First-principles data

When Fe3Pd2Pt in P4/mmm is calculated with r2SCAN with spin-orbit coupling in second variation, the orbital magnetic moment of the most magnetic atom (r2SCAN) is 0.054 Bohr magnetons.

When tetragonal Mn11Pb2As6 in P4mm, No. 99 is calculated with r2SCAN with spin-orbit coupling in second variation, the orbital magnetic moment of the most magnetic atom (r2SCAN) is -0.003 Bohr magnetons.

We ran r2SCAN with spin-orbit coupling in second variation on tetragonal FePt2 in I4/mmm, No. 139 and found that its orbital magnetic moment of the most magnetic atom (r2SCAN) is 0.045 Bohr magnetons.

We ran r2SCAN with spin-orbit coupling in second variation on monoclinic Ta4Mn5CoAl2 in C2/m, No. 12 and found that its orbital magnetic moment of the most magnetic atom (r2SCAN) is -0.011 Bohr magnetons.

When orthorhombic YFeOs in Cmcm, No. 63 is calculated with r2SCAN with spin-orbit coupling in second variation, the orbital magnetic moment of the most magnetic atom (r2SCAN) is 0.102 Bohr magnetons.

We ran r2SCAN with spin-orbit coupling in second variation on MnV5Te6 in P-31m and found that its orbital magnetic moment of the most magnetic atom (r2SCAN) is 0.021 Bohr magnetons.

When ThFe2 in P63/mmc is calculated with r2SCAN with spin-orbit coupling in second variation, the orbital magnetic moment of the most magnetic atom (r2SCAN) is 0.011 Bohr magnetons.

We ran r2SCAN with spin-orbit coupling in second variation on orthorhombic W2Fe6C in Pmmm, No. 47 and found that its orbital magnetic moment of the most magnetic atom (r2SCAN) is 0.055 Bohr magnetons.

We ran r2SCAN with spin-orbit coupling in second variation on Y4Co19Ir in Immm and found that its orbital magnetic moment of the most magnetic atom (r2SCAN) is 0.096 Bohr magnetons.

When tetragonal Fe2Pt in I4/mmm, No. 139 is calculated with r2SCAN with spin-orbit coupling in second variation, the orbital magnetic moment of the most magnetic atom (r2SCAN) is 0.038 Bohr magnetons.

When D019 Fe3Ge in P63/mmc is calculated with r2SCAN with spin-orbit coupling in second variation, the orbital magnetic moment of the most magnetic atom (r2SCAN) is 0.052 Bohr magnetons.